[r2SCAN] Sc-Ti-Ga compound ScTi2Ga4 (space group I4/mmm), (100) surface, terminated by 2 Ga over ScTi2: surface energy = 1.78 J/m^2
[r2SCAN+rVV10] (110) ordered SrTe0.2Se0.8 surface (space group I4/m), terminated by a half layer of SrTe over SrSe: surface energy = 0.71 J/m^2